Co in Fm-3m, Cu-C pair (Cu on Co's site and interstitial C), 108-site supercell, 3.95 Å apart, sharing 1 host neighbour, C beside 6 Co | r²SCAN | μ(Cu) 0.04 μ_B | μ(C) 0.15 μ_B